First-principles data

Mn2TiSn in P4/mmm
functional: r2SCAN + SOC
μ_orb of Mn (spins ∥ c): 0.015 μB
μ_orb of Ti (spins ∥ c): -0.021 μB
μ_orb of Sn (spins ∥ c): 0.005 μB
m_L(Mn) with spins along the a direction: 0.017 μB
m_L(Ti) with spins along the a direction: -0.027 μB
m_L(Sn) with spins along the a direction: 0.003 μB

Fe5Rh in P4/mmm
functional: r2SCAN + SOC
μ_orb of Rh (spins ∥ c): 0.058 μB
m_L(Rh) with spins along the a direction: 0.059 μB

Cs2LaGdS4 in P-3m1
functional: r2SCAN + SOC
m_L(Gd) with the spin axis along [−0.07 −0.13 1]: 0.019 μB
m_L(Gd) with spins along the a direction: 0.017 μB

spinel CuFeRh4S8
functional: r2SCAN + SOC
Fe orbital moment for magnetization along [1 −1 1]: 0.064 μB
Fe orbital moment for magnetization along [110]: 0.064 μB

NbCoRhZn in F-43m
functional: r2SCAN + SOC
μ_orb of Rh (spins ∥ c): 0.016 μB
m_L(Rh) with spins along the a direction: 0.008 μB

rubidium hexachlorotechnetate(IV) in I4/mmm
functional: r2SCAN + SOC
μ_orb of Tc (spins ∥ c): -0.019 μB
m_L(Tc) with spins along the a direction: -0.019 μB

YCo2NiGa4 in R-3m
functional: r2SCAN + SOC
m_L(Y) with the spin axis along [0.50 1 0.06]: -0.004 μB
m_L(Co) with the spin axis along [0.50 1 0.06]: 0.066 μB

Ac2FeInO6 in C2/m
functional: r2SCAN + SOC
m_L(Fe) with the spin axis along [−0.32 −0.22 1]: 0.018 μB
m_L(Fe) with the spin axis along [0.69 −0.09 1]: 0.016 μB